Calculated properties

| formula | space group | system | functional | remark | result |
|---|---|---|---|---|---|
| CdZn2STe2 | C222, No. 21 | (001) biaxial strain, ε = +1% | MACE-MPA-0 (machine-learned potential) | - | total energy per atom referenced to zero strain 0.933 meV per atom; mean biaxial stress (tension positive) 0.587 GPa |
| PbCd3SeTe3 | Pmm2, No. 25 | (001) biaxial strain, ε = +0.5% | HSE06 | doubtful | directionally averaged hole effective mass (harmonic mean) 0.845 mₑ |
| Mn5FePt2Ni8 | P-1 | -1% biaxial strain in the (001) plane | r²SCAN | - | computed electronic band gap 0.00 eV |
| Hf2Re3Fe | R-3m, No. 166 | - | PBEsol+DMFT | - | largest lasting magnetic moment of any d shell in the paramagnetic regime 1.287 μB; largest instantaneous d-shell magnetic moment 2.107 μB; quasiparticle mass enhancement factor m*/mb 1.831 |